Computed values

At the N12 level, Cu2Ga2STe3 [C2] ((001) plane strained biaxially by -1%) shows a mean atomic volume of 24.3 Å³ per atom.

According to PET-MAD-S 1.6+D3(BJ) (machine-learned potential), Na3HCl2 [P-3m1] has a mean atomic volume of 19.2 Å³ per atom.